- GaScCu2O4 [P-3m1]: GGA-PBEsol shear modulus (VRH average) 50.16 GPa, aggregate Young's modulus Y (VRH) 135.7 GPa, elastic modulus C13 109.0 GPa, elastic modulus C33 440.6 GPa, elastic modulus C44 22.89 GPa